DFT results

[r2SCAN molecular dynamics] copper (111) (clean starting surface, added oxygen coverage 6.1 nm⁻²), recoil ejection of O from the surface, outermost O atom with 3 O-Cu bonds to the surface, 4.79 eV recoil along the outward surface normal, 0.66 nm² cell, 0 K, single trajectory: outward z-displacement of O at time 7.44 fs = 0.53 Å, outward z-displacement of O at time 17.3 fs = 1.06 Å, outward z-displacement of O at time 31.3 fs = 1.58 Å, outward z-displacement of O at time 49.21 fs = 2.04 Å, outward z-displacement of O at time 76.21 fs = 2.54 Å
[r2SCAN molecular dynamics] bare bixbyite In2O3(111), recoil ejection of O from the surface, individual trajectory of oxygen recoiling perpendicularly outward from 1.36 Å below the slab's highest atom, initial kinetic energy 7.58 eV, 4 O–In bonds to the surface, 0 K, 1.78 nm² cell: outward z-displacement of O at time 64.09 fs = 3.54 Å, outward z-displacement of O at time 81.71 fs = 4.00 Å